DFT results

[DFT-PBEsol] Zr at the Σ7 [-111] symmetric tilt boundary with a (321) boundary plane in bcc Mo, Γ = 1/0.93 atoms/nm² (remark: the same calculation in r2SCAN missed its lab check): min E_seg vs. substitutional solute in bulk Mo (E_seg < 0: segregation favored) = -0.89 eV